Computed values

crystal & case & theory & C-Ge-H angle [degrees] & Cl-Ge-H angle [degrees] \\
\hline
gaseous GeHMe2Cl & name: chlorodimethylgermane & ωB97X-D3(BJ) & 112 & 106 \\